Simulation summary

Within HSE06 ΔSCF on r2SCAN geometries, an O atom (of a hydroxyl; neighbours Ga at 1.85 Å (which has 4 O), Zn at 2.04 Å (3 O); H at 0.984 Å; 0.98 Å from the defect) at interstitial H (charge -1; as a hydroxyl; nearest metals Ga at 2.3 Å, Zn at 2.6 Å, Ga at 2.7 Å, Ga at 3.0 Å and In at 3.6 Å) in low-density amorphous structure of InGaZnO$_4$ at 5.24 grams per cubic centimetre (remark: a learned potential made the glass; metals trap two of the electrons, and in HSE06 such forms are almost never as stable as charge +1; without the cell's charged background, about 0.2 eV higher per unit of positive charge) is found to have a core-level O 1s binding-energy shift (relative to its element's mean in the defect-free film) of 1.55 eV.